When ZrTa5C6 [C2/m, #12] is calculated with Meep, on r2SCAN, the extinction ratio of the wire-grid polariser at a wavelength of 193 nm is 25.6 dB and the wire-grid transmission for the passed polarisation at 193 nm is 30 %. When BaHfN2 [P4/nmm, #129] is calculated with Meep, on r2SCAN with the gap of HSE06, the extinction ratio of the wire-grid polariser at a wavelength of 193 nm is 35.6 dB and the wire-grid transmission for the passed polarisation at 193 nm is 25 %. We ran Meep, on r2SCAN on HfMn3Pd12 [P4/mmm, #123] and found that its extinction ratio of the wire-grid polariser at a wavelength of 193 nm is 11.1 dB and its wire-grid transmission for the passed polarisation at 193 nm is 25 %. When Ba4SrO5 [R-3m] is calculated with Meep, on r2SCAN with the gap of HSE06, the extinction ratio of the wire-grid polariser at a wavelength of 193 nm is 11.6 dB and the wire-grid transmission for the passed polarisation at 193 nm is 51 %.